First-principles data

At the WC level, Sb substituting for Sn in TlHSnF6 [P1] (1 in 4) shows a net spin moment of the cell of 1 μB and a largest spin moment on one atom of 0.347 μB.
According to HSE06, NaAuC2 [P4/mmm] has an elastic constant C44 of 2.92 GPa and a Poisson's ratio (Hill average) of 0.283.
According to r²SCAN+D4, the tetragonal Rb2K2OBr2(100) surface [I4/mmm] (10.3 Å film) has a surface energy of 0.2 J/m2.
According to r²SCAN+rVV10, V_Al× (site 1 of 5) in monoclinic InAl7N8 [Cm] (32-atom cell, from the pure elements) (remark: doubtful: it includes the strain energy of another functional's geometry) has a formation energy of 9.1 eV.
At the r2SCAN level, Sc_Ir in L10 NbIr (1 in 16) shows a substitution energy of 1.2 eV.
At the r2SCAN level, Al_Sn in stannite-type Cu2CdSnSe4 (1 in 4) shows a lattice constant a of 5.803 Å, a lattice constant c of 11.46 Å, a mean distance from the doped site to its 4 nearest neighbours of 2.412 Å and a change in volume per atom of -1.816 %.
According to MACE-MPA-0 (machine-learned potential), Y2ScAlO6 [R-3] has a formation energy of -3.5 eV/atom.
According to r2SCAN, a thin film exposing the (110) face of HfTiMoNi (about 9 Å thick, with Fe for the outermost Ni) (remark: doubtful) has a magnetic moment of 0.2 μB/atom.
According to PBEsol, orthorhombic Ba6Hf3ZrO14 [Amm2] has a volume of 16 Å³/atom.
According to WC, orthorhombic Co2Ni3Si10 [Immm] has a density of states within about 0.4 eV of the Fermi level of 0.174 states/eV per atom.
According to LDA, trigonal HfZrC [P3m1] has a density of states within about 0.4 eV of the Fermi level of 0.798 states/eV per atom.
According to PBEsol, In_Hf (site 1 of 2) in monoclinic Hf2GeSiO8 [C2] (1 in 4) (remark: doubtful: it relaxed to a cell whose proportions differ from the given one's by over 8%) has a calculated widest gap near the Fermi level of 3.953 eV and a calculated gap between filled and empty levels of 0.000 eV.